{"compound": "YIr2Ge2", "space_group": "#129", "method": "PET-OMat-S (machine-learned potential)", "bulk elastic modulus [GPa]": 159}
{"compound": "tetragonal tungsten trioxide", "space_group": "#130", "system": "under uniaxial strain of +1.5% in the [001] direction", "method": "TPSSh", "calculated lowest direct band-gap energy E_dir [eV]": 1.859, "median photon energy hν for optical transitions [eV]": 5.541, "lab value": "unstrained WO3 (P21/c): smallest direct gap 3.5 eV (direct optical gap, photoelectrochemical)"}